DFT results

Al8N7P (space group Cm), neutral vacant N site (site 6 of 7), supercell of 32 atoms | TM (remark: doubtful: the moment doesn't fit the electron count, so bands are partly filled on this k-mesh) | total spin moment m_s of the cell: 0.753 Bohr magnetons | largest local magnetic moment (spin contribution): 0.065 Bohr magnetons
W3NbS3Se5 (space group P3m1), neutral Nb-on-W antisite defect (site 3 of 3), 36-atom cell, μ_i = μ_i(pure element) | r2SCAN+rVV10 | defect formation enthalpy ΔH_f: -0.97 eV
K2HSBr (space group P21/m), neutral native S interstitial, 40-atom cell, μ_i = μ_i(pure element) | PET-MAD-S 1.6 (machine-learned potential) | defect formation enthalpy ΔH_f: 0.83 eV
Al4Ga3As2Sb5 (space group P1), Ge atom occupying an Al lattice site (site 3 of 4), 1 out of 8 | DFT-r2SCAN | substitution energy: 1.47 eV
Al5V (space group P6322), (10-10)-oriented surface, 8.4 Å slab | r2SCAN+D3(BJ) | total magnetic moment per atom: 0.29 μ_B/atom
Y6ScAlN8 (space group P2/m), neutral Y vacancy (site 1 of 4), 32-atom cell | DFT-PBEsol (remark: doubtful) | total spin moment m_s of the cell: 0.283 Bohr magnetons | largest local magnetic moment (spin contribution): 0.083 Bohr magnetons
Ta2O5 (space group Pmmn), Ge substituting for O (site 1 of 3), 10% Ge | DFT-HSE06 (remark: doubtful: a hybrid seldom loses a moment, so this one has probably kept a false state from its start) | calculated widest gap in the density of states around E_F: 0.640 eV | calculated energy separation between the highest filled and lowest empty states: 0.000 eV | total spin moment m_s of the cell: 0.125 Bohr magnetons | largest local magnetic moment (spin contribution): 0.040 Bohr magnetons [lab value: undoped Ta2O5 (phase not stated): band gap 4.0 eV (approximate)]
Hg3SeTe2 (space group Imm2), (010) surface, 6.8 Å film | vdW-DF2 (remark: doubtful: it includes the strain energy of another functional's geometry) | specific surface energy: 0.16 J m-2
Mo3TiSe2Te6 (space group P3m1), Cl atom occupying a Te lattice site (site 1 of 6), 1 out of 18 | rVV10 | substitution energy: -0.21 eV
ordered InSn0.5Si0.5O3 (space group P31m) | mBJ | m_e*: 0.34 m₀
W3Ta2MoAl2 (space group Pm) | DFT-r2SCAN | heat of formation: -0.18 eV/atom
AlRh5Ti4 (space group P4/mmm), (101)-oriented surface, 8.6 Å slab | DFT-r2SCAN | E_vac − E_F: 3.74 eV
Ba4GeTeI2 (space group P2/m), Si substituting for Ge, 1 in 4 | DFT-r2SCAN | substitution energy: 0.58 eV
Ga4Ca (space group C2/m) | DFT-r2SCAN | density of electronic states g(E) within roughly 0.2 eV on either side of the Fermi level: 0.146 states/eV per atom
HfGeO4 (space group Cmmm), neutral vacant Ge site, 24-atom cell, μ_i = μ_i(pure element) | DFT-PBEsol | defect formation enthalpy ΔH_f: 10.97 eV
AlTa3 (space group Cmcm), (001)-oriented surface, 7.0 Å slab | v2-sregTM | density of electronic states g(E) within roughly 0.2 eV on either side of the Fermi level: 0.923 states/eV per atom
GaScO3 (space group C2/c) | DFT-r2SCAN | directionally averaged hole effective mass (harmonic mean): 2.292 m₀
In3Ag2RhLa3 (space group P31m), neutral In-on-Ag antisite defect, supercell of 27 atoms | SOGGA | density of electronic states g(E) within roughly 0.4 eV on either side of the Fermi level: 0.854 states/eV per atom
ZnBeTe2 (space group Pmc21), (010)-oriented surface, 7.1 Å slab | HSE03 | calculated energy gap: 2.66 eV
HgSn2S3 (space group I4/mmm), (100)-oriented surface, 8.1 Å slab | r2SCAN+SOC (remark: doubtful: it includes the strain energy of another functional's geometry) | specific surface energy: 0.02 J m-2
RhNbTaTi (space group F-43m) | DFT-PBEsol | density of electronic states g(E) within roughly 0.2 eV on either side of the Fermi level: 0.859 states/eV per atom | average band velocity magnitude at E_F: 3.081 10⁵ m/s | Hill-averaged shear modulus G_H: 79.15 GPa | aggregate Young's modulus Y (VRH): 210.4 GPa | C11: 340.8 GPa | C12: 137.6 GPa
Sr2YAgSe4 (space group P2/m), neutral Y vacancy, 32-atom cell | DFT-HSE06 (remark: doubtful: the moment doesn't fit the electron count, so bands are partly filled on this k-mesh) | calculated widest gap in the density of states around E_F: 1.632 eV | calculated energy separation between the highest filled and lowest empty states: 0.000 eV | total spin moment m_s of the cell: 2 Bohr magnetons | largest local magnetic moment (spin contribution): 0.197 Bohr magnetons
Al5Cu2CoRu (space group Imm2), (010)-oriented surface, 6.2 Å slab | DFT-r2SCAN (remark: doubtful: it includes the strain energy of another functional's geometry) | specific surface energy: 1.33 J m-2
Ga4In2As5Sb (space group C2), Ge atom occupying an As lattice site (site 1 of 3), 1 out of 10 | DFT-r2SCAN | substitution energy: 1.27 eV